1. MgScCu4 (F-43m): SevenNet-l3i5 (machine-learned potential) lowest Γ-point phonon frequency excluding acoustic modes (imaginary reported as negative) 90.85 cm⁻¹
2. Sn4SSeTe2 (R3m): r2SCAN lowest Γ-point phonon frequency excluding acoustic modes (imaginary reported as negative) 29.19 cm⁻¹
3. lonsdaleite-type Sn, -1% biaxial strain parallel to (0001): r2SCAN lowest Γ-point phonon frequency excluding acoustic modes (imaginary reported as negative) 29.01 cm⁻¹
4. MgO (P3m1), on the lattice of ZnO: r2SCAN lowest Γ-point phonon frequency excluding acoustic modes (imaginary reported as negative) 96.60 cm⁻¹